Compound & Space group & Theory & Mean distance from Ti to its 10 nearest neighbours [Å] & Mean distance from Hf to its 10 nearest neighbours [Å] \\
\hline
Hf3TiRu2Pt2Sb4 & C2 & HSE & 2.941 & 2.965 \\